Computed values

At the optB88-vdW//rev-vdW-DF2 level, H transfer from CH₃OH* to hfac* to form Hhfac* and CH₃O* on the Rh(111) surface (Hhfac: hexafluoroacetylacetone (enol), hfac: hexafluoroacetylacetonate) (remark: the same calculation in rev-vdW-DF2 missed its lab check; a lower minimum lies just before the saddle; no saddle was found on the path) shows an energy of the proposed path's top above the separately adsorbed reactants of 0.13 eV.